DFT results

Calculations on a vacancy of Al next to a vacancy of O in α-Al2O3 (space group R-3c) (in its lowest form at each charge) with HSEsol (remark: the supercell may bias an open shell's anisotropy; not checked against measurements) yield a change in formation energy per unit tensile biaxial strain in the (001) plane for charge state +1 with the Fermi level at the valence band maximum of -18 meV/%, a dE_f/dε for uniaxial stress ∥ [100] (ε > 0 in tension, q = +1, E$_F$ = E$_{VBM}$, min. over orientations) of -42 meV/% and a max ∂E$_{form}$/∂ε for [100] uniaxial stress, tension positive, maximum taken over orientations, charge state q = +1, ε$_F$ = VBM of 23 meV/%. Calculations on N$_\text{O}$–Va$_\text{In}$ in monoclinic InGaZnO$_4$ (space group P2/m) (ordered cation arrangement, most stable geometry at each charge q) with r2SCAN (remark: the supercell may bias an open shell's anisotropy; not checked against measurements) yield a strain derivative of the formation energy in charge state 0 under tensile biaxial strain in the (001) plane of 92 meV/% and a formation energy change per unit tensile strain under [100] uniaxial stress, defect charge 0 of 8 meV/%. With r2SCAN, we obtain for F on O's site next to N on O's site in monoclinic HfO2 (space group P21/c) (in its lowest form at each charge) (remark: the supercell may bias an open shell's anisotropy; unreliable, as a carrier is only weakly bound; not checked against measurements) a change in formation energy per unit tensile biaxial strain in the (001) plane for charge state -1 with the Fermi level at the valence band maximum of -72 meV/% and a rate of change of formation energy with axial tensile strain, stress applied along [100] only, charge -1, electron chemical potential at the valence band maximum of -86 meV/%. With HSE06, we obtain for C$_\text{i}$ in α-quartz SiO$_2$ (space group P3$_2$21) (minimum-energy configuration at every charge state) (remark: the supercell may bias an open shell's anisotropy; not checked against measurements) a change in formation energy per unit tensile biaxial strain in the (001) plane for charge state -1 with the Fermi level at the valence band maximum of -37 meV/%, a dE_f/dε for uniaxial stress ∥ [100] (ε > 0 in tension, q = -1, E$_F$ = E$_{VBM}$, min. over orientations) of -49 meV/% and a max ∂E$_{form}$/∂ε for [100] uniaxial stress, tension positive, maximum taken over orientations, charge state q = -1, ε$_F$ = VBM of 12 meV/%. Calculations on Ni on Ga's site in beta-Ga2O3 (space group C2/m) (in its lowest form at each charge) with r2SCAN (remark: the supercell may bias an open shell's anisotropy; not checked against measurements) yield a strain derivative of the formation energy in charge state 0 under tensile biaxial strain in the (001) plane of 44 meV/% and a formation energy change per unit tensile strain under [100] uniaxial stress, defect charge 0 of 37 meV/%. Calculations on C on N's site next to a vacancy of N in beta-Si3N4 (space group P63/m) (in its lowest form at each charge) with r2SCAN (remark: the supercell may bias an open shell's anisotropy; not checked against measurements) yield a change in formation energy per unit tensile biaxial strain in the (001) plane for charge state -1 with the Fermi level at the valence band maximum of 4 meV/%, a dE_f/dε for uniaxial stress ∥ [100] (ε > 0 in tension, q = -1, E$_F$ = E$_{VBM}$, min. over orientations) of -115 meV/% and a max ∂E$_{form}$/∂ε for [100] uniaxial stress, tension positive, maximum taken over orientations, charge state q = -1, ε$_F$ = VBM of 107 meV/%. Calculations on Au$_\text{Mg}$ in cubic MgO (space group Fm-3m) (minimum-energy configuration at every charge state) with HSE06 (remark: the spin is unsure; the supercell may bias an open shell's anisotropy; not checked against measurements) yield a change in formation energy per unit tensile biaxial strain in the (001) plane for charge state +1 with the Fermi level at the valence band maximum of -105 meV/% and a rate of change of formation energy with axial tensile strain, stress applied along [110] only, charge +1, electron chemical potential at the valence band maximum of -50 meV/%.